{"formula": "CaNiSr3", "sg": "No. 221", "xc": "r²SCAN", "average Bader volume of Sr [Å3]": 29.2, "average Bader volume of Ca [Å3]": 72.0, "average Bader volume of Ni [Å3]": 49.3}
{"formula": "CoLa3Ru", "sg": "No. 11", "xc": "r²SCAN", "average Bader volume of La [Å3]": 25.1, "average Bader volume of Co [Å3]": 20.2, "average Bader volume of Ru [Å3]": 31.5}